Computed values

the gas-phase reaction ZrCpH3 → ZrCpH2 + H was studied in a collision-limit estimate on CCSD(T)//PBE0-D3(BJ) (remark: not checked against measurements), where its common logarithm of an upper bound on the high-pressure-limit rate constant in s⁻¹ at 200 °C equals -17.8, its common logarithm of an upper bound on the high-pressure-limit rate constant in s⁻¹ at 300 °C equals -11.8 and its common logarithm of an upper bound on the high-pressure-limit rate constant in s⁻¹ at 400 °C equals -7.6.